DFT results

InGaZnO4 in the amorphous state, O atom (neighbours Ga at 1.91 Å (which has 5 O), Zn at 2.01 Å (5 O), In at 2.08 Å (4 O); 2.61 Å from the defect) at an O vacancy (charge 0; the missing O was bonded to 2 In, 1 Ga and 1 Zn; nearest metals In at 1.8 Å, Zn at 1.9 Å, Ga at 2.2 Å, In at 2.7 Å and Zn at 3.2 Å), 1 eV broadening, energy scale calibrated to ZnO's measured peak | r2SCAN with a full core hole (remark: such values missed their lab check; a learned potential made the glass) | E_onset (O K-edge, σ = 0.25 Mb): 531.24 eV | O K-edge XAS intensity-weighted average energy (IWAE, 528–548 eV): 538.48 eV | O K-edge XAS peak position (1st of 2 peaks): 533.7 eV | photon energy of O K-edge absorption peak 2 of 2: 539.7 eV
amorphous SiO2 with 4.1 × 10¹⁴ F atoms/cm², etch step (*O)SiF3 + CF2(g) → SiF3-CF2-*O (CF2 inserting into the Si-O back bond; once the site has reacted with 1 HF), at a site with one Si that starts bonded to F at 1.56, F at 1.57, F at 1.57 and O at 1.61 Å, whose 1.61 Å bond breaks, 1.45 nm² cell | RPBE//r2SCAN+rVV10 (remark: r2SCAN+rVV10 missed its lab check on barriers; one patch of a glass that a learned potential made; one site of one small amorphous model; the surface is metastable, as it has a lower form) | energy barrier from the adsorbed reactants to the transition state: 1.02 eV | transition-state energy relative to the separated reactants: 1.08 eV | ΔE‡_rev: 1.44 eV | largest energy rise from any state to a later one on the reaction profile (overall barrier): 1.08 eV